In2Ga5P7 (I-4m2)
functional: PBEsol
remark: doubtful
static k value: 13.3

AlSiO3 (P-31m)
functional: r²SCAN
V/N: 10.7 Å^3/atom

Ge2SSe2Te (P3m1)
functional: optB86b-vdW
V/N: 23.4 Å^3/atom

Cu$_{5}$Mg (Cmmm)
functional: HSE06
heat of formation: -0.04 eV/atom

HP1-SiS$_{2}$, at 4 GPa
functional: r2SCAN50
computed direct band gap: 6.183 eV

InO (I4/mmm), +2% biaxial strain in the (001) plane
functional: r²SCAN
strain energy: 7.791 meV atom⁻¹
mean biaxial stress (tension positive): 3.531 GPa

MnAs$_{2}$ (Pnnm)
functional: r²SCAN
density of states N(E) averaged over approximately E$_{F}$ ± 0.2 eV: 0.294 states/eV per atom
electron spin polarization in an energy window around E$_{F}$: -84.88 %
largest atomic spin magnetic moment: 1.198 μB

SnCu$_{2}$Au$_{3}$ (R32)
functional: HSEsol+SOC
computed bandgap energy: 0.00 eV

InSc$_{2}$YN$_{4}$ (P4/mmm), +2% biaxial strain in the (001) plane
functional: r²SCAN
remark: without LO-TO splitting
top zone-centre optical mode: 551 1/cm

Ga$_{4}$P$_{2}$AsSb (P3m1)
functional: GFN1-xTB (tight binding)
minimum optical phonon frequency ω$_{min}$ at the Γ point (imaginary modes negative): 30.65 1/cm

BiLiS (P2$_{1}$/m)
functional: r2SCAN+rVV10
average distance from the Bi site to its first coordination shell: 2.547 angstrom

Co$_{6}$TiZr$_{2}$Sc$_{3}$ (Cmmm)
functional: r²SCAN
remark: doubtful
heat of formation: -0.37 eV/atom